Computed values

PBEsol gives tetragonal ordered MnFe2Si0.5Ge0.5 (No. 123) a total magnetic moment per atom of 0.75 μB per atom.
HSE06 predicts that Co2RuPd (P21/m) has an average DOS within approximately ±0.2 eV of the Fermi level of 0.416 states/eV per atom, a near-E_F spin polarization of -27.58 % and a maximum site-projected spin moment of 2.253 μB.
r²SCAN predicts that TaNi3 (Pmmn) (-1% uniaxial strain along [100]) has a first-shell Ni bond distance (max.) of 2.696 Å and a strain averaged over the two transverse directions of 0.288 %.
r²SCAN predicts that Ge6Se5Te (C2/m) (at 8 GPa) has an average volume per atom of 20.6 Å³ per atom.